{"compound": "H-covered Si(001)-2×1", "system": "reaction SnH4(g) + H* → SnH3* + H2(g) (exchange with a surface group; the two bonds swap partners) at a surface Ge atom next to Ge, 2.36 nm² cell", "method": "ωB97M-V//r2SCAN+rVV10", "remark": "not checked against measurements", "adsorption energy before reaction (negative if bound) [eV]": -0.31, "reaction energy from separated reactants to separated products [eV]": -0.61, "reaction energy excluding product desorption (separated reactants to adsorbed products) [eV]": -0.70, "desorption energy of the volatile product [eV]": 0.09}